{"formula": "α-quartz SiO2(0001) with 9.7 geminal silanols per nm²", "case": "C atom (bonded to 3 H and Ga; one of 3 alike) of intact adsorbed GaMe3, coverage 0.70 per nm²", "xc": "PBEsol ΔSCF on r2SCAN+rVV10 geometries", "remark": "its lab check passed, but had no case like this", "core-level C 1s binding energy (from the vacuum level of the adsorbate-free surface, calibrated to one measured line) [eV]": 288.77}